{"compound": "cubic AgAt", "space_group": "F-43m", "system": "(110) face, 7.0 Å film", "method": "optB86b-vdW", "IP [eV]": 5.4}
{"compound": "triclinic LaCoN3", "space_group": "P-1", "system": "(100) face, 4.0 Å film", "method": "HSE06 hybrid DFT", "theoretical energy gap [eV]": 1.7}
{"compound": "monoclinic In3GaAl2Sb6", "space_group": "P2", "system": "In-site Hg (Hg_In) (site 1 of 2), 1 in 6", "method": "MS-PBEl", "remark": "doubtful: it includes the strain energy of another functional's geometry", "substitution energy [eV]": 0.6}
{"compound": "cubic ordered CsCl0.75Br0.25", "space_group": "Pm-3m", "system": "neutral Cs-site vacancy (V_Cs) (next to 2 Br and 4 Cl), 32-atom cell", "method": "r2SCAN meta-GGA", "remark": "doubtful", "net spin magnetization integrated over the cell [Bohr magnetons]": 1}
{"compound": "NiAs-type BaO", "system": "(10-10) face, 6.5 Å film", "measured": "BaO (Fm-3m): ionisation energy 5 eV (photoemission threshold)", "method": "DFT (PBEsol)", "IP [eV]": 2.0}
{"compound": "tetragonal Sr2Pd4ZnSi3", "space_group": "P-4m2", "system": "Si-site Sb (Sb_Si) (4-fold site), 1 in 12", "method": "r2SCAN+rVV10", "substitution energy [eV]": -0.4}
{"compound": "tetragonal Ca4Zn3In", "space_group": "I4/mmm", "system": "(100) face, 13.0 Å film", "method": "DFT (PBEsol)", "E_vac − EF [eV]": 3.2}
{"compound": "alpha-TiCr2", "system": "Cr-site In (In_Cr), 1 in 16", "method": "r2SCAN+rVV10", "near-Fermi-level density of states (DOS, window half-width ≈ 0.4 eV) [states/eV per atom]": 0.803}
{"compound": "vacancy-ordered double perovskite Rb2SnCl6", "system": "Rb-site Sr (Sr_Rb), 1 in 8", "method": "PBEsol+D3(BJ)", "remark": "doubtful: the moment doesn't fit the electron count, so bands are partly filled on this k-mesh", "net spin magnetization integrated over the cell [Bohr magnetons]": 0.750, "largest single-site spin moment (m_max) [Bohr magnetons]": 0.226}
{"compound": "cubic TaIrZn2", "space_group": "F-43m", "system": "(110) face, 10.9 Å film", "method": "WC", "E_vac − EF [eV]": 4.7}
{"compound": "tetragonal LaRhNiGa2", "space_group": "P4/nmm", "system": "neutral Rh antisite on the Ni site (Rh_Ni), 30-atom cell, from the pure elements", "method": "MS-B86bl", "remark": "doubtful: it includes the strain energy of another functional's geometry", "formation energy E_f [eV]": -0.5}
{"compound": "rhombohedral TaVCrC2", "space_group": "R3m", "system": "(11-20) face, 5.9 Å film", "method": "HISS", "remark": "doubtful", "E_vac − EF [eV]": 3.8}
{"compound": "Cu3Au-type MnPt3", "system": "Mn-site Ti (Ti_Mn), 1 in 8", "method": "HSE12s", "degree of spin polarisation around EF [%]": 7.00, "net spin magnetization integrated over the cell [Bohr magnetons]": 38.63, "largest single-site spin moment (m_max) [Bohr magnetons]": 4.449}
{"compound": "Ga3PAs2", "space_group": "P3m1", "system": "neutral As vacancy (site 1 of 4), 36-atom cell", "method": "r2SCAN+D3(BJ)", "theoretical E_gap (HOMO-LUMO) [eV]": 0.000}
{"compound": "monoclinic ZrMo2O8", "space_group": "C2/c", "method": "HSE06 hybrid DFT", "mean nearest-neighbour (NN) distance of zirconium for a coordination number of 8 [Å]": 2.203}
{"compound": "tetragonal Rh5Pt2", "space_group": "I4/mmm", "method": "PET-OMat-S (machine-learned potential)", "K0 [GPa]": 245}
{"compound": "orthorhombic ordered Cs0.2Rb0.8Br", "space_group": "Immm", "system": "(010) face, 10.4 Å film", "method": "DFT-LDA", "electron affinity [eV]": 2.0}
{"compound": "tetragonal SrRh2Sn2", "space_group": "P4/nmm", "system": "(100) face, 6.8 Å film", "method": "optB88-vdW", "near-Fermi-level density of states (DOS, window half-width ≈ 0.2 eV) [states/eV per atom]": 0.651}
{"compound": "rhombohedral Co2PtNi3", "space_group": "R-3m", "method": "r2SCAN meta-GGA", "ΔHf [eV/atom]": -0.1}
{"compound": "tetragonal CaPt2AlSi", "space_group": "P4/nmm", "system": "(100) face, 12.4 Å film", "method": "PET-OMat-S (machine-learned potential)", "surface energy per unit area [J m⁻²]": 1.0}
{"compound": "hexagonal CaYPt4Sn2", "space_group": "P-6m2", "method": "r2SCAN meta-GGA", "lattice parameter a [Å]": 4.532, "c-axis length [Å]": 9.128}
{"compound": "CoAuSn4", "space_group": "R-3m", "system": "(11-20) surface, 13.4 Å film", "method": "N12", "near-Fermi-level density of states (DOS, window half-width ≈ 0.2 eV) [states/eV per atom]": 0.497}
{"compound": "rhombohedral Ba2Pt6SiAs", "space_group": "R-3m", "method": "MACE-MPA-0 (machine-learned potential)", "elastic tensor component C44 [GPa]": 23.78, "ν_VRH": 0.374, "polycrystalline longitudinal sound velocity [km/s]": 3.605, "transverse elastic wave velocity in the polycrystal [km/s]": 1.616, "Debye temperature ΘD from the average sound velocity [K]": 194.7}
{"compound": "tetragonal IrCuZnGa", "space_group": "I-4m2", "system": "(100) face, 5.7 Å film", "method": "r2SCAN meta-GGA", "remark": "doubtful", "near-Fermi-level density of states (DOS, window half-width ≈ 0.2 eV) [states/eV per atom]": 0.397}